DFT-PBEsol gives AgIMg2O6 [R3, no. 146] (R3 configuration, 25% heteroatomic pairs) a relative energy vs. the R3 ordering with 100% heteroatomic pairs of 42.44 meV atom⁻¹.